Crystal & Case & Method & Remark & Result \\
\hline
amorphous Al2O3 with 7.2 OH per nm² & reaction C2H5S* + H* → EtSH at a full inhibitor layer of ethanethiol (bound by EtSH + OH* → C2H5S* + H2O; 4.5 per nm²), 1.11 nm² cell & HSE06-D3(BJ)//r2SCAN+rVV10 & r2SCAN+rVV10 missed its lab check on layers' densities and losses; an unconfirmed saddle; one patch of a glass that a learned potential made; the slab has a lower form & E_a 0.90 eV \\
otherwise H-passivated Si(110) surface & reaction GeH3Cl(g) → GeH3* + Cl* (dissociative adsorption) at two bonded surface atoms (bare Si and bare Si), 1.25 nm² cell & HSE06-D3(BJ)//r2SCAN+rVV10 with a CCSD(T) cluster correction & r2SCAN+rVV10 missed its lab check on barriers & activation barrier relative to the adsorbed state 0.16 eV; transition-state energy relative to the separated reactants -0.38 eV; backward reaction barrier 2.49 eV; overall reaction barrier, maximum energy rise from any state to a subsequent state 0.16 eV \\